Formula; System; Theory; Remark; Result
a-InGaZnO₄ at a low density of 5.24 g/cm³; "O atom (bonded to 1 In, 1 Ga and 1 Zn; 2.73 Å from the defect) at interstitial H (charge -1; as a hydroxyl; nearest metals Ga at 2.5 Å, In at 2.6 Å, Zn at 2.8 Å, In at 3.0 Å and In at 3.1 Å)"; DFT (r2SCAN); "such values missed their lab check; a learned potential made the glass; metals trap two of the electrons, and in HSE06 such forms are almost never as stable as charge +1"; "NQCC C_Q for ¹⁷O 5.94 MHz; quadrupole asymmetry parameter η 0.33"
amorphous gallium zinc oxide with an atomic Ga:Zn ratio of 1:5; O atom (bonded to 4 Zn at 1.89 to 1.98 Å), pristine structure from quench run 2; r2SCAN with semicore states; "such values missed their lab check; a learned potential made the glass"; NQCC C_Q for ¹⁷O -1.62 MHz
amorphous multicomponent oxide with In, Ga and Zn cations in a mole ratio of 1:1:4; "O atom (bonded to 1 In and 3 Zn; 2.77 Å from the defect) at interstitial H (charge -1; as a hydroxyl; nearest metals Zn at 2.5 Å, Zn at 2.6 Å, In at 2.7 Å, In at 2.8 Å and Zn at 2.9 Å)"; HSE06 on r2SCAN geometries; "such values missed their lab check; a learned potential made the glass; it may ionize in a larger cell; metals trap two of the electrons, and in HSE06 such forms are almost never as stable as charge +1"; NQCC C_Q for ¹⁷O 3.48 MHz
amorphous Ga2O3; O atom (bonded to 2 Ga at 1.77 to 1.78 Å), defect-free, quenched sample 4; HSE06 on r2SCAN geometries; "such values missed their lab check; a learned potential made the glass"; NQCC C_Q for ¹⁷O -5.64 MHz
amorphous gallium zinc oxide with an atomic Ga:Zn ratio of 1:1; "O atom (bonded to 2 Ga and 1 Zn; 2.89 Å from the defect) at interstitial H (charge -1; as a hydroxyl; nearest metals Ga at 2.2 Å, Ga at 2.4 Å, Zn at 2.4 Å, Zn at 2.6 Å and Zn at 2.7 Å)"; DFT (r2SCAN); "such values missed their lab check; a learned potential made the glass; metals trap two of the electrons, and in HSE06 such forms are almost never as stable as charge +1; includes a lasting rearrangement of the glass"; "NQCC C_Q for ¹⁷O 6.32 MHz; quadrupole asymmetry parameter η 0.34"
amorphous In-Ga-Zn oxide (In:Ga:Zn = 4:2:3); "O atom (bonded to 1 In, 1 Ga and 2 Zn; 3.05 Å from the defect) at interstitial H (charge -1; as a hydroxyl; nearest metals Zn at 2.4 Å, Zn at 2.6 Å, Ga at 2.7 Å, In at 2.8 Å and In at 2.8 Å)"; HSE06 on r2SCAN geometries; "such values missed their lab check; a learned potential made the glass; metals trap two of the electrons, and in HSE06 such forms are almost never as stable as charge +1"; NQCC C_Q for ¹⁷O 1.55 MHz
amorphous In-Ga-Zn oxide (In:Ga:Zn = 1:2:1); "O atom (neighbours Ga at 1.88 Å (which has 5 O), Zn at 1.89 Å (3 O), Zn at 2.11 Å (4 O), In at 2.36 Å (6 O); 2.41 Å from the defect) at an O vacancy holding one H (charge +1; as H on metal; the missing O was bonded to 1 Ga and 3 Zn; nearest metals Zn at 1.7 Å, Zn at 1.9 Å, Zn at 2.1 Å, Ga at 2.7 Å and In at 3.5 Å)"; DFT (r2SCAN); "such values missed their lab check; a learned potential made the glass; the sign means little, as η is near 1"; "NQCC C_Q for ¹⁷O 2.96 MHz; quadrupole asymmetry parameter η 0.86"
amorphous In-Ga-Zn oxide (In:Ga:Zn = 1:3:2); "O atom (bonded to 1 Ga and 2 Zn; 3.25 Å from the defect) at interstitial H (charge -1; as H on metal; nearest metals Zn at 1.7 Å, Zn at 2.1 Å, Ga at 2.5 Å, In at 3.2 Å and Zn at 3.4 Å)"; HSE06 on r2SCAN geometries; "such values missed their lab check; a learned potential made the glass; usually not the lowest form at this charge; the sign means little, as η is near 1"; NQCC C_Q for ¹⁷O 3.51 MHz
amorphous multicomponent oxide with In, Ga and Zn cations in a mole ratio of 5:1:6; O atom (bonded to 2 In and 2 Zn at 1.99 to 2.20 Å), pristine structure from quench run 1; HSE06 on r2SCAN geometries; "such values missed their lab check; a learned potential made the glass; the sign means little, as η is near 1"; NQCC C_Q for ¹⁷O 2.39 MHz
amorphous In-Ga-Zn oxide (In:Ga:Zn = 2:1:3); "O atom (bonded to 4 Zn; to 1 In and 3 Zn without the defect; 3.98 Å from the defect) at an O vacancy holding one H (charge +1; as H on metal; the missing O was bonded to 1 In and 2 Zn; nearest metals Zn at 2.0 Å, Zn at 2.2 Å, In at 2.5 Å, Zn at 3.0 Å and In at 3.1 Å)"; HSE06 on r2SCAN geometries; "such values missed their lab check; a learned potential made the glass"; NQCC C_Q for ¹⁷O 3.56 MHz
amorphous multicomponent oxide with In, Ga and Zn cations in a mole ratio of 2:1:1; "O atom (bonded to 1 In, 1 Ga and 2 Zn; 3.00 Å from the defect) at an O vacancy (charge 0; the missing O was bonded to 1 Ga and 2 Zn; nearest metals Ga at 1.6 Å, Zn at 1.6 Å, Zn at 2.8 Å, Zn at 3.0 Å and Zn at 3.3 Å)"; LAK on r2SCAN geometries; "such values missed their lab check; a learned potential made the glass"; NQCC C_Q for ¹⁷O 1.80 MHz
amorphous indium gallium oxide with an atomic In:Ga ratio of 1:1; "O atom (bonded to 1 In and 2 Ga; 3.63 Å from the defect) at an O vacancy (charge 0; the missing O was bonded to 3 In and 1 Ga; nearest metals Ga at 1.8 Å, In at 1.8 Å, In at 2.2 Å, In at 2.5 Å and Ga at 3.3 Å)"; DFT (r2SCAN); "such values missed their lab check; a learned potential made the glass"; "NQCC C_Q for ¹⁷O 5.28 MHz; quadrupole asymmetry parameter η 0.18"
amorphous multicomponent oxide with In, Ga and Zn cations in a mole ratio of 3:1:2; "O atom (bonded to 2 In, 1 Ga and 1 Zn; to 1 In, 1 Ga and 2 Zn without the defect; 2.93 Å from the defect) at an O vacancy (charge 0; the missing O was bonded to 2 In and 1 Ga; nearest metals In at 1.5 Å, In at 1.6 Å, Ga at 2.9 Å, Ga at 3.1 Å and In at 3.4 Å)"; HSE06 on r2SCAN geometries; "such values missed their lab check; a learned potential made the glass; it may ionize in a larger cell; includes a lasting rearrangement of the glass"; NQCC C_Q for ¹⁷O -2.17 MHz
amorphous In-Ga-Zn oxide (In:Ga:Zn = 1:3:6); O atom (bonded to 1 Ga and 3 Zn at 1.88 to 2.25 Å), defect-free, quenched sample 2; HSE06 on r2SCAN geometries; "such values missed their lab check; a learned potential made the glass; the sign means little, as η is near 1"; NQCC C_Q for ¹⁷O 3.01 MHz
amorphous multicomponent oxide with In, Ga and Zn cations in a mole ratio of 5:1:3; "O atom (bonded to 2 In and 2 Zn; 2.82 Å from the defect) at an O vacancy holding one H (charge +1; as H on metal; the missing O was bonded to 3 In and 1 Ga; nearest metals Ga at 1.8 Å, In at 2.2 Å, In at 2.3 Å, In at 2.3 Å and In at 3.4 Å)"; LAK on r2SCAN geometries; "such values missed their lab check; a learned potential made the glass; the sign means little, as η is near 1"; NQCC C_Q for ¹⁷O 2.20 MHz
amorphous multicomponent oxide with In, Ga and Zn cations in a mole ratio of 2:2:1; O atom (bonded to 1 In, 1 Ga and 1 Zn at 1.84 to 2.14 Å), pristine structure from quench run 2; DFT (r2SCAN); "such values missed their lab check; a learned potential made the glass"; "NQCC C_Q for ¹⁷O 4.66 MHz; quadrupole asymmetry parameter η 0.57"